1. a free-standing (001) film of 2 cation layers cut from monoclinic (P21/c) Hf0.5Zr0.5O2, Hf and Zr in alternate planes, bare: HSE06 on r²SCAN+rVV10 geometries (remark: not checked against measurements; it may have no barrier to the lower form; only metastable; the k-mesh can miss a band edge) EA (bulk band edge, higher-vacuum-level surface) 2.69 eV, bulk-based EA of the surface with the lower E_vac 2.61 eV